{"formula": "monoclinic Na3Cu3O4", "sg": "C2/m", "xc": "r²SCAN+U", "maximum atomic magnetic moment μ_max [μ_B]": 0.62, "magnetization [T]": 0.00, "energy advantage of parallel spin alignment over the best alternative arrangement [meV per magnetic atom]": -6.6}
{"formula": "monoclinic Zr2P4O11F6", "sg": "C2/m", "xc": "r²SCAN+rVV10", "formation energy per atom [eV/atom]": -3.0}
{"formula": "IrSi2O6", "sg": "P-1", "case": "no spin", "xc": "r²SCAN+rVV10", "formation energy per atom [eV/atom]": -2.2}
{"formula": "Sc6Ni8Ir8Si7", "sg": "Fm-3m", "case": "(100) surface, no spin", "xc": "r2SCAN", "E_surf [J m⁻²]": 2.3}
{"formula": "Sr16Ti9Tc7O48", "sg": "Fm-3m", "xc": "r²SCAN+U", "maximum atomic magnetic moment μ_max [μ_B]": 1.55, "magnetization [T]": 0.04, "energy advantage of parallel spin alignment over the best alternative arrangement [meV per magnetic atom]": -104}
{"formula": "monoclinic Li2Zn4Co2Mn3TiO16", "sg": "P21", "xc": "r²SCAN+U", "bulk modulus B [GPa]": 169}
{"formula": "orthorhombic Hf3Se", "sg": "Cmcm", "case": "(131)-oriented surface", "xc": "r2SCAN", "E_surf [J m⁻²]": 1.6}
{"formula": "orthorhombic YRhGaSb3", "sg": "Cmce", "xc": "r²SCAN+rVV10", "magnetic moment [μB/atom]": 0.0}